DFT results

* β-Si$_{3}$N$_{4}$(0001) surface with 6.0 OH groups and 6.0 NH groups per nm², etch step (*N)2(*NH)SiF + HF(g) + HF(g) → (*N)(*NH)SiF2 + *NH + HF(g) (HF breaking the Si-N back bond (to *N), with a second HF as the proton's relay), 1.50 nm² cell: r²SCAN+rVV10 (remark: the surface is metastable, as it has a lower form) dipole moment change Δμ$_{z}$ per cell (z pointing out of the surface, after minus before the step, any volatile product removed) 0.00 e Å